{"formula": "Ga₂O₃ glass", "case": "reaction Ga-O + H2 → Ga-H + H-O of one molecule with one Ga-O bond, one representative bond, d(Ga–O) = 1.92 Å, forming ∠Ga–O–Ga = 113° and 115°, attacked Ga bound to 5 O, leaving O to 3 Ga", "xc": "r2SCAN+rVV10", "remark": "a learned potential made the glass; reducing the cations instead may be far more favourable; a higher saddle may lie on the way", "zero-point correction to the transition-state energy (relative to the free gas and the empty glass) [eV]": 0.14}
{"formula": "amorphous silicon oxycarbide with 9% C and no H (modelled as Si42C10O64)", "case": "reaction Si-C + HCl → Si-Cl + H-C of one molecule with one Si-C bond, at one 1.89 Å bond picked as typical, with the attacked Si bonded to 2 O and 2 C, and the leaving C to 4 Si at angles of 84°, 103° and 112° to the bond", "xc": "r2SCAN+rVV10", "remark": "the glass is a bond-switching model; other bonds change too; rough, as the saddle's unstable mode wasn't resolved", "zero-point correction to the transition-state energy (relative to the free gas and the empty glass) [eV]": 0.06}
{"formula": "amorphous Zn2SiO4", "case": "reaction Zn-O + H2 → Zn-H + H-O of one molecule with one Zn-O bond, at one 2.01 Å bond picked for a low product, with the attacked Zn bonded to 5 O, and the leaving O to 1 Si and 2 Zn at angles of 95° and 140° to the bond", "xc": "r2SCAN+rVV10", "remark": "a learned potential made the glass; other bonds change too; reducing the cations instead may be far more favourable", "zero-point correction to the transition-state energy (relative to the free gas and the empty glass) [eV]": 0.11, "zero-point correction to the reaction energy (from the free gas and the empty glass) [eV]": 0.22}
{"formula": "amorphous GeSe2", "case": "reaction Se-Se + HCl → Se-Cl + H-Se of one molecule with one Se-Se bond, at one 2.35 Å bond picked as typical, with the attacked Se bonded to 1 Se and 1 Ge, and the leaving Se to 1 Se and 1 Ge at an angle of 96° to the bond", "xc": "r2SCAN+rVV10", "remark": "a learned potential made the glass; other bonds change too; the highest of 2 saddles; the attacked bond doesn't fully break", "zero-point correction to the transition-state energy (relative to the free gas and the empty glass) [eV]": -0.02}
{"formula": "H-containing amorphous SiOCN (11 at.% H, simulated as Si₄₀O₄₀N₁₈C₁₀H₁₄)", "case": "reaction Si-C + H2S → Si-SH + H-C of one molecule with one Si-C bond, reacting bond Si–C, d = 2.03 Å, one site picked for a low TS, attacked Si: 1 O, 1 N, 2 C neighbours, leaving C: 4 Si neighbours at 99°, 115°, 116° to the bond", "xc": "r2SCAN+rVV10", "remark": "the glass is a bond-switching model; the highest of 2 saddles", "zero-point correction to the transition-state energy (relative to the free gas and the empty glass) [eV]": -0.01}
{"formula": "otherwise H-saturated 3C-SiC(001)-2×1 slab", "case": "reaction H(g) + CH3* → CH4(g) (abstraction by a radical) at a surface Si atom, H on an adjacent Si, 1.52 nm² surface cell", "xc": "r2SCAN+rVV10", "zero-point correction to the transition-state energy (relative to the separated reactants) [eV]": 0.07, "zero-point correction to the reaction energy (from the separated reactants to the separated products) [eV]": 0.20}
{"formula": "organosilicate glass (SiCOH) with one methyl group to three Si (modelled as Si30C10O55H30)", "case": "reaction Si-CH3 + H2S → Si-SH + CH4 of one molecule with one Si-CH3 bond, at one 1.84 Å bond picked as typical, with the attacked Si bonded to 3 O and 1 C, and the leaving C to 3 H and 1 Si at angles of 110°, 111° and 111° to the bond", "xc": "r2SCAN+rVV10", "remark": "the glass is a bond-switching model; the saddle has a second imaginary mode", "zero-point correction to the transition-state energy (relative to the free gas and the empty glass) [eV]": 0.00}
{"formula": "Nb₂O₅ glass", "case": "reaction Nb-O + H2S → Nb-SH + H-O of one molecule with one Nb-O bond, one representative site, d(Nb–O) = 2.01 Å, ∠Nb–O–Nb = 141°, attacked Nb bound to 5 O, leaving O to 2 Nb", "xc": "r2SCAN+rVV10", "remark": "a learned potential made the glass; the attacked bond doesn't fully break", "zero-point correction to the transition-state energy (relative to the free gas and the empty glass) [eV]": 0.02, "zero-point correction to the reaction energy (from the free gas and the empty glass) [eV]": 0.14}
{"formula": "As₂Se₃ glass", "case": "reaction Se-Se + HF → Se-F + H-Se of one molecule with one Se-Se bond, selected Se–Se bond, r = 2.35 Å, low TS energy, attacked Se bound to 1 Se and 1 As, leaving Se bound to 1 Se and 1 As at 92° to the bond", "xc": "r2SCAN+rVV10", "remark": "a learned potential made the glass; other bonds change too; the highest of 2 saddles; the attacked bond doesn't fully break; a higher saddle may lie on the way", "zero-point correction to the transition-state energy (relative to the free gas and the empty glass) [eV]": -0.03}